{"formula": "AuNb", "sg": "P4/mmm", "case": "-1% isotropic strain within the (001) plane", "xc": "PBEsol+DMFT", "highest long-lived on-site d-electron moment in the paramagnetic (PM) phase [μB]": 0.144, "largest equal-time local magnetic moment of any d shell [μB]": 1.759, "effective mass enhancement": 1.127}
{"formula": "Ni3Cr", "sg": "P63/mmc", "xc": "PBEsol+DMFT", "remark": "not the ground state", "highest long-lived on-site d-electron moment in the paramagnetic (PM) phase [μB]": 2.105, "largest equal-time local magnetic moment of any d shell [μB]": 2.832}